Computed values

- CrBr2Cl [C2/m]: r2SCAN+rVV10 (remark: the magnetic order is undecided) largest atomic moment 2.75 μB, magnetisation 0.34 T, lead of parallel spins over the best other order 0.0 meV per magnetic atom